{"compound": "K2ReH9", "space_group": "P-62m", "method": "r2SCAN shifted to the HSE06 gap", "no(589 nm)": 1.74, "refractive index n in the crystallographic c direction at λ = 589 nm": 1.73}